Calculated properties

lanthanum-doped wurtzite GaN (16.7% of cation sites), (0001) thin film under -2% biaxial strain, one quasirandom Ga40La8N48 supercell by r²SCAN+rVV10 (remark: not checked against measurements) => a 3.247 Å, c-axis lattice parameter 5.409 Å
RhO(hfac)* → RhO* + hfac* on the Rh(111) surface, hfac: hexafluoroacetylacetonate by rev-vdW-DF2 => transition-state Rh–O bond length for the bond being broken 2.41 Å, absolute value of the transition-state imaginary frequency, frozen slab 44 cm⁻¹, net adsorbate charge at the transition state from Bader analysis -1.38 e, zero-point energy correction to the forward activation energy -0.05 eV
HCOOH(a) → COOH(a) + H(a) on the Mo(321) facet by optB88-vdW//rev-vdW-DF2 (remark: the same calculation in rev-vdW-DF2 missed its lab check) => transition-state energy relative to the adsorbed reactant 0.37 eV, transition-state energy referenced to the vapor-phase reactant -1.39 eV
amorphous In2O3 (a-In2O3), O atom (bonded to 4 In; 3.53 Å from the defect) at interstitial H (charge -1; as a hydroxyl; nearest metals In at 2.7 Å, In at 2.8 Å, In at 2.9 Å, In at 3.0 Å and In at 3.1 Å) by DFT-r2SCAN (remark: such values missed their lab check; a learned potential made the glass; it may ionize in a larger cell; metals trap two of the electrons, and in HSE06 such forms are almost never as stable as charge +1) => nuclear quadrupole coupling constant C_Q of ¹⁷O 2.29 MHz, η (EFG) 0.76
amorphous InGaZnO4 (cooled at 270 K/ps), Zn atom (with a share of the trapped electrons; neighbours O at 2.00, 2.01, 2.14 and 2.15 Å; nearest metal In at 2.72 Å; 5.16 Å from the defect) at an O vacancy holding one H (charge -1; as H on metal; the missing O was bonded to 2 In and 2 Ga; nearest metals Ga at 2.1 Å, In at 2.4 Å, Ga at 2.4 Å, In at 2.8 Å and In at 3.2 Å) by LAK on r²SCAN geometries (remark: such values missed their lab check; a learned potential made the glass; it may ionize in a larger cell; metals trap two of the electrons, and in HSE06 such forms are almost never as stable as charge +1; includes a lasting rearrangement of the glass; the sign means little, as η is near 1) => ⁶⁷Zn quadrupolar coupling constant C_Q 14.8 MHz, η (EFG) 0.97
amorphous SiO2 with 4.1 OH per nm², MoO2Cl2 adsorbed on a full inhibitor layer of 1,2,4-triazole (bound by triazole + OH* → C2H2N3* + H2O; 3.4 per nm²), 1.45 nm² cell by r²SCAN+rVV10 (remark: one patch of a glass that a learned potential made; the slab has a lower form) => shortest Mo–N distance between the molecule and an inhibitor (Mo in the molecule, N in the inhibitor) 2.28 Å, z-position of the precursor Mo relative to the top heavy atom of the undisturbed layer 0.0 Å, total Bader charge of the adsorbed molecule -0.14 e
amorphous Ga-Zn mixed oxide with a molar Ga-to-Zn ratio of 5:1, Zn atom (bonded to 4 O at 1.88 to 2.01 Å), no defects, quench #1 by r²SCAN with semicore states (remark: such values missed their lab check; a learned potential made the glass; the sign means little, as η is near 1) => ⁶⁷Zn quadrupolar coupling constant C_Q -29.3 MHz
α-Si3N4 [#159], point defect Re(Si), 6c Wyckoff site, 4 N neighbors at an average of 1.74 Å, chemical potentials referenced to the elemental phases (Δμi = 0) by DFT-HSE06 (remark: a hybrid suits this metal reservoir poorly; not checked against measurements) => E_f(q = -3, EF = E_VBM) 19.84 eV, E_f(q = -4, EF = E_VBM) 25.59 eV
Cl⁻ production by DEA to gas-phase GaCl2(OSiH3) with GaCl(OSiH3) as the neutral fragment by ωB97M-V//ωB97X-D3(BJ) (remark: not checked against measurements) => thermochemical reaction threshold ΔE(0 K) 0.58 eV
t-ZrO2:Al (P42/nmc) with 6.25% Al on the cation sublattice and 1.56% charge-compensating V_O on the O sublattice, in-plane cell vectors of the polar phase's (111) plane scaled by 0% biaxial strain, own orientation of lowest energy, one special quasi-random Zr30Al2O63 cell by DFT-r2SCAN (remark: the same calculation in r2SCAN+rVV10 missed its lab check) => relative energy (polar Pca2_1 film = 0) 3.2 meV per formula unit
gaseous BCl3, name: boron trichloride by ωB97M-V//ωB97X-D3(BJ) (remark: not checked against measurements) => AEA 0.41 eV, vertical detachment energy of the anion 1.62 eV
perovskite compound BaTiO3, film orientation: (111), biaxial strain: 0%, space group: Cm, No. 8 by r²SCAN+rVV10 (remark: not checked against measurements; functionals give different space groups) => energy of the strained cell relative to the stress-free cell 0.1 meV per formula unit, average in-plane stress σ_avg (> 0 for tension) -0.1 GPa
V_O–N complex near the a-SiO2/a-InGaZnO4 interface, z = 1.2 Å into amorphous InGaZnO4, with z = 0 at interface 2 by HISS (remark: one site in one model; includes a wider rearrangement of the stack; a lower structure may be missing; not checked against measurements) => energy change on passivation, atoms exchanged with N2 molecules, Fermi level at midgap of amorphous InGaZnO4 (negative if exothermic) 2.82 eV, defect passivation energy using NH3 precursor, 3/2 H2 released, mid-gap Fermi level of amorphous InGaZnO4 (negative = energy released) 4.05 eV
monoclinic HfO2 [P21/c], As on Hf's site, charge -1, atom: As with 3 O at 1.83 to 1.87 Å, part of the defect by HSE06 ΔSCF on r²SCAN geometries (remark: such values missed their lab check) => ΔEB(As 3d) relative to As_Hf (q = +1) -1.79 eV
bare Ru(0001) substrate, ordered monolayer of the phosphonic acid C10H6F17O3P (R-PO(OH)2 → RPO3* + H2, R = 1H,1H,2H,2H-perfluorodecyl), 2.65 molecules/nm², 1 per cell by r²SCAN+rVV10 on rev-vdW-DF2 geometries (remark: not checked against measurements) => energy change per molecule on reaction of the gas with the uncoated surface (negative if energy is released) -2.85 eV, work function Φ of the uncoated substrate 5.18 eV
an isolated pair of neutral Ar and Rb atoms, lowest electronic state found, relative to the separate atoms by scalar-relativistic ωB97M-V (remark: not checked against measurements) => interaction energy at a separation of 0.5 Å 1268.5 eV, interaction energy at a separation of 0.6 Å 729.1 eV, interaction energy at a separation of 0.7 Å 459.8 eV, interaction energy at a separation of 0.8 Å 305.8 eV, interaction energy at a separation of 0.9 Å 207.4 eV, interaction energy at a separation of 1 Å 141.2 eV